Simulation summary

VFeO3 (space group R3c)
functional: LDA
remark: doubtful: it includes the strain energy of another functional's geometry
alloy formation enthalpy from the R-3c parent compounds Fe2O3 and V2O3: 39.85 meV/atom